With DFT-LDA, we obtain for a sheet of Sn4Se3S5 (remark: doubtful) an ionisation energy of 6.36 eV.
With PBE0@PBE, we obtain for a neutral Zr vacancy in a sheet of ZrS2 (36-atom cell) (remark: doubtful) an ionisation energy of 7.30 eV.
Calculations on the (010) surface of Al₂InAs₃ (#44) (d_slab = 6.2 Å) with RPBE+D3 yield an ionisation energy of 4.98 eV.
With DFT (PBEsol), we obtain for the (100) surface of ordered Ga₀.₅Al₀.₅N (#31) (d_slab = 6.3 Å) an ionisation energy of 5.91 eV.
Calculations on the (0001) surface of beta-germanium(IV) nitride (#176) (d_slab = 6.2 Å) with DFT (PBE) yield an ionisation energy of 6.21 eV.
With DFT (PBEsol), we obtain for the (110) surface of zinc germanate (#122) (d_slab = 7.6 Å) an ionisation energy of 7.48 eV.
With PW91, we obtain for the (112̄0) surface of ZnHgSSe (#156) (d_slab = 4.0 Å) an ionisation energy of 5.95 eV.
With DFT (PBEsol), we obtain for the (11-20) surface of Li4PCl (R-3m) (4.2 Å film) an ionisation energy of 3.85 eV.